Task: estimate the r2SCAN + SOC result for the cesium scandium chloride CsSc2Cl7 (P21/m, monoclinic).
Answer: valence spin splitting 0.00 meV, valence spin splitting coefficient α 0.00 eV Å, conduction spin splitting 0.00 meV and conduction spin splitting coefficient α 0.00 eV Å